First-principles data

Ru(0001) + (2×2)-O_hcp at θ = 1/4, reaction Ru(tmm)(CO)3 → Ru(tmm)(CO)2* + CO* (Ru(tmm)(CO)3 = tricarbonyl(trimethylenemethane)ruthenium) at a full inhibitor layer of (dimethylamino)trimethylsilane (bound by SiMe3(NMe2) → SiC3H9* + C2H6N*; 1.1 per nm²), less one molecule per cell,, 1.76 nm² supercell
functional: r²SCAN+rVV10
remark: not checked against measurements
transition-state energy (relative to the separated reactants): -2.56 eV
activation barrier (from the adsorbed state): 0.47 eV
shift of the transition-state energy by the inhibitor (inhibited less uninhibited surface, each at its best site): 0.25 eV
reaction energy (from the separated reactants to the adsorbed products): -3.28 eV

amorphous MoO3 with an OH density of 4.1 nm⁻², as a model of native Mo oxide, reaction O-H* + MoCl5 → O-MoCl4* + HCl at a full inhibitor layer of acetic acid (bound by AcOH + OH* → C2H3O2* + H2O; 4.1 per nm²), less one molecule per cell,, 1.46 nm² supercell
functional: r²SCAN+rVV10
remark: not checked against measurements; a structure isn't fully relaxed; from a constrained structure, not a true saddle; one patch of a glass that a learned potential made; the products lie above the transition state; the reference layer relaxed to a lower form
transition-state energy (relative to the separated reactants): -0.56 eV
shift of the transition-state energy by the inhibitor (inhibited less uninhibited surface, each at its best site): -0.27 eV

bare TiN(100) surface, reaction [C4H9S]* + NiCp2 → C5H5* + [C4H9S]Ni(C5H5) (NiCp2 = bis(cyclopentadienyl)nickel) at a full inhibitor layer of butanethiol (bound by BuSH → C4H9S* + ½ H2; 5.6 per nm²), less one molecule per cell,, 1.78 nm² supercell
functional: optB88-vdW//r²SCAN+rVV10
remark: not checked against measurements; from a constrained structure, not a true saddle; the reference layer relaxed to a lower form
transition-state energy (relative to the separated reactants): 3.55 eV
activation barrier (from the adsorbed state): 4.21 eV

pristine W(110), reaction Hf(NMe2)4 → Hf(NMe2)3* + NMe2* (Hf(NMe2)4 = tetrakis(dimethylamido)hafnium) at a full inhibitor layer of pentanenitrile (bound by BuCN → C5H8N* + ½ H2; 2.7 per nm²), 1.48 nm² supercell
functional: r²SCAN+rVV10
remark: not checked against measurements
transition-state energy (relative to the separated reactants): 0.84 eV
activation barrier (from the adsorbed state): 1.76 eV
shift of the transition-state energy by the inhibitor (inhibited less uninhibited surface, each at its best site): 4.43 eV
reaction energy (from the separated reactants to the adsorbed products): 0.26 eV

amorphous SiO2 with 4.1 OH per nm², reaction [C6H6O3P]* + Ru(tmm)(CO)3 → [C6H6O3P]Ru(tmm)(CO)2* + CO (Ru(tmm)(CO)3 = tricarbonyl(trimethylenemethane)ruthenium) at a full inhibitor layer of phenylphosphonic acid (bound by PhPO3H2 + OH* → PC6H6O3* + H2O; 3.4 per nm²), 1.45 nm² cell
functional: HSE06-D3(BJ)//r²SCAN+rVV10
remark: not checked against measurements; an unconfirmed saddle; one patch of a glass that a learned potential made; the slab has a lower form
transition-state energy (relative to the separated reactants): 1.29 eV
activation barrier (from the adsorbed state): 1.88 eV

a-Al2O3 (7.2 OH/nm²), reaction O-H* + AlMe2(OiPr) → O-AlMe2* + iPrOH (AlMe2(OiPr) = isopropoxodimethylaluminium) at a full inhibitor layer of aniline (bound by aniline + OH* → C6H6N* + H2O; 4.5 per nm²), less one molecule per cell,, 1.11 nm² supercell
functional: optB88-vdW//r²SCAN+rVV10
remark: not checked against measurements; one patch of a glass that a learned potential made; the slab has a lower form; the top may be a constrained point on the way into the layer
transition-state energy (relative to the separated reactants): 0.07 eV
shift of the transition-state energy by the inhibitor (inhibited less uninhibited surface, each at its best site): 2.47 eV

pristine Cu(111), reaction [C6H6N]* + Ir(MeCp)(chd) → MeCp* + [C6H6N]Ir(chd) (Ir(MeCp)(chd) = (1,3-cyclohexadiene)(methylcyclopentadienyl)iridium) at a full inhibitor layer of aniline (bound by aniline → C6H6N* + ½ H2; 5.4 per nm²), 1.48 nm² supercell
functional: optB88-vdW//r²SCAN+rVV10
remark: not checked against measurements; a surface atom is drawn up, over an unknown barrier; an inhibitor lifts off the surface, over an unknown barrier; from a constrained structure, not a true saddle
transition-state energy (relative to the separated reactants): 2.47 eV
activation barrier (from the adsorbed state): 3.12 eV

hydroxyl-covered (-111) face of monoclinic-phase HfO2 with 2.3 singly coordinated and 2.3 bridging OH species per nm², reaction O-H* + MoCl5 → O-MoCl4* + HCl at a full inhibitor layer of (dimethylamino)trimethylsilane (bound by SiMe3(NMe2) + H* → SiC3H9* + C2H7N; 3.1 per nm²), less one molecule per cell,, 1.31 nm² supercell
functional: HSE06-D3(BJ)//r²SCAN+rVV10
remark: not checked against measurements; from a constrained structure, not a true saddle; the reference layer relaxed to a lower form
transition-state energy (relative to the separated reactants): -1.12 eV
activation barrier (from the adsorbed state): 0.54 eV
shift of the transition-state energy by the inhibitor (inhibited less uninhibited surface, each at its best site): 1.10 eV

β-Si3N4(0001) with 6.0 OH and 6.0 NH per nm², carrying the product of O-H* + Mo(NMe2)4 → O-Mo(NMe2)3* + HNMe2, reaction Mo(NMe2)3* + H2 → MoH(NMe2)2* + HNMe2, 1.50 nm² supercell
functional: optB88-vdW//r²SCAN+rVV10
remark: not checked against measurements; the precursor's own reaction is doubtful; the slab has a lower form
transition-state energy (relative to the separated reactants): 1.15 eV
reaction energy (from the separated reactants to the adsorbed products): 0.36 eV
reaction energy (from the separated reactants to the separated products): 0.91 eV
desorption energy of the gaseous product: 0.55 eV

bare (010) surface plane of NiSi (Pnma indexing, shortest cell edge along b), reaction Hf(NMe2)4 → C8H23HfN4* + H* (by C-H scission; Hf(NMe2)4 = tetrakis(dimethylamido)hafnium) at a full inhibitor layer of aniline (bound by aniline → C6H6N* + H*; 2.7 per nm²), 1.13 nm² supercell
functional: optB88-vdW//r²SCAN+rVV10
remark: not checked against measurements; the slab has a lower form
transition-state energy (relative to the separated reactants): 0.24 eV
activation barrier (from the adsorbed state): 1.56 eV
shift of the transition-state energy by the inhibitor (inhibited less uninhibited surface, each at its best site): 1.81 eV
reaction energy (from the separated reactants to the adsorbed products): -0.97 eV

bare Mo(110), reaction [C6H13S]* + MoO2Cl2 → Cl* + [C6H13S]MoO2Cl* at a full inhibitor layer of hexanethiol (bound by HexSH → C6H13S* + ½ H2; 5.9 per nm²), less one molecule per cell,, 1.54 nm² cell
functional: optB88-vdW//r²SCAN+rVV10
remark: not checked against measurements; the reference layer relaxed to a lower form; the top may be a constrained point on the way into the layer
transition-state energy (relative to the separated reactants): 0.18 eV

wurtzite CoO(0001) with 5.7 bridging OH per nm² (a model of native cobalt oxide), reaction O-H* + Hf(NMe2)4 → O-Hf(NMe2)3* + HNMe2 (Hf(NMe2)4 = tetrakis(dimethylamido)hafnium) at a full inhibitor layer of 3-hexyne (bound by hexyne + H* → C6H11*; 2.8 per nm²), 1.40 nm² supercell
functional: rev-vdW-DF2//r²SCAN+rVV10
remark: not checked against measurements; from a constrained structure, not a true saddle; this method nearly closes the oxide's gap
transition-state energy (relative to the separated reactants): 3.60 eV
activation barrier (from the adsorbed state): 4.09 eV